Simulation summary

crystal	system	theory	remark	nitrogen addition energy measured from the stoichiometric interface, with an uncorrected N2 reference at 0 K [eV per N added]
orthorhombic (Pca2_1) Hf0.5Zr0.5O2(001) ferroelectric capacitor with Ta-terminated TaN(111) electrodes at zero bias	ordered-alloy film of 8 cation layers, rocksalt TaN strained to the film lattice, monodomain with sharp interfaces, P relative to cubic fluorite, 1/2 N added per outermost cation at the top interface, P directed toward the top electrode	r²SCAN+rVV10	not checked against measurements; an electrode reconstructed; the film became distorted at an interface; an electrode reconstructed in the reference capacitor; includes any change in the interface's reconstruction	-3.28